Computed values

Ba1 Li1 P1 (#194)
functional: optPBE-vdW
calculated largest E_g near the Fermi energy: 1.101 eV
calculated gap between the highest occupied and lowest unoccupied levels: 1.101 eV

Fr2LiAlF6 (P-3m1), neutral Ar interstitial, 30-atom cell
functional: DD-r²SCANH
calculated largest E_g near the Fermi energy: 11.54 eV
calculated gap between the highest occupied and lowest unoccupied levels: 11.54 eV

BaLaAgS3 (Cmcm), Bi substituting for S (5-fold site), 1 in 18
functional: HSE06 hybrid DFT
remark: doubtful
calculated largest E_g near the Fermi energy: 0.887 eV
calculated gap between the highest occupied and lowest unoccupied levels: 0.000 eV

ordered In0.6Ga0.4N (#160)
functional: HSE06 hybrid DFT
calculated largest E_g near the Fermi energy: 1.082 eV
calculated gap between the highest occupied and lowest unoccupied levels: 1.082 eV

Ge5 Nb4 Pt5 (#1), neutral vacant Nb site (Va_{Nb}), 28-atom simulation cell
functional: r2SCAN meta-GGA
calculated largest E_g near the Fermi energy: 0.285 eV
calculated gap between the highest occupied and lowest unoccupied levels: 0.000 eV

beta-copper(II) orthovanadate
functional: HSEsol
remark: not the ground state; doubtful
calculated largest E_g near the Fermi energy: 2.522 eV
lab value: Cu3V2O8 (phase not stated): band gap 2.0 eV (indirect)

ordered ZnS0.5Te0.5 (#8), neutral vacant Zn site (Va_{Zn}) (site 5 of 6), 36-atom simulation cell
functional: r²SCAN0
calculated largest E_g near the Fermi energy: 1.523 eV
calculated gap between the highest occupied and lowest unoccupied levels: 0.000 eV
net spin magnetisation per cell: 0.000 μ_B
maximum local spin moment: 0.056 μ_B
lab value: undoped ZnS0.5Te0.5 (alloy): band gap 2.36 eV

Al4 In4 P5 Sb3 (#6), neutral Sb-on-P antisite defect (Sb_{P}) (site 5 of 5), 64-atom simulation cell
functional: AM05
calculated largest E_g near the Fermi energy: 0.253 eV
calculated gap between the highest occupied and lowest unoccupied levels: 0.253 eV

Ca1 I1 N1 Sr1 (#186), S dopant on an I site (S_{I}), on 1 of 8 sublattice sites
functional: r²SCANh
calculated largest E_g near the Fermi energy: 2.691 eV
calculated gap between the highest occupied and lowest unoccupied levels: 0.000 eV
net spin magnetisation per cell: 1 μ_B
maximum local spin moment: 0.317 μ_B

MgBi4O8 (P-1)
functional: r2SCAN meta-GGA
remark: doubtful
calculated largest E_g near the Fermi energy: 1.093 eV
calculated gap between the highest occupied and lowest unoccupied levels: 1.093 eV

Ge1 Hf3 O8 (#121), Si dopant on a Ge site (Si_{Ge}), on 1 of 4 sublattice sites
functional: GW (G0W0 from r²SCAN)
calculated largest E_g near the Fermi energy: 6.476 eV
calculated gap between the highest occupied and lowest unoccupied levels: 6.476 eV

Ag3 P1 Se4 (#31), Ru dopant on a P site (Ru_{P}), on 1 of 4 sublattice sites
functional: r2SCAN meta-GGA
calculated largest E_g near the Fermi energy: 0.284 eV
calculated gap between the highest occupied and lowest unoccupied levels: 0.194 eV